{"formula": "hafnium titanate(100) slab", "sg": "Pmn21", "case": "3.9 Å slab", "xc": "GGA-PBEsol", "surface energy σ [J m-2]": 0.49}
{"formula": "Mo3S4Se2", "case": "As substituting for S (site 4 of 4) in a sheet, 1 in 12", "xc": "r2SCAN+D3(BJ)-ATM", "computed largest eigenvalue gap in the neighborhood of the Fermi level [eV]": 1.547, "computed gap between the highest occupied and lowest unoccupied levels [eV]": 0.000}
{"formula": "GaBAl2As2Sb2", "sg": "Cm", "xc": "HSE", "computed band gap [eV]": 0.86}
{"formula": "TiCuAl3", "sg": "P3m1", "xc": "GGA-PBEsol", "lattice constant a [Å]": 4.160, "lattice parameter c [Å]": 5.420, "theoretical density [g/cm3]": 3.932, "average nearest-neighbour interatomic distance [Å]": 2.567, "shortest interatomic distance d_min [Å]": 2.421}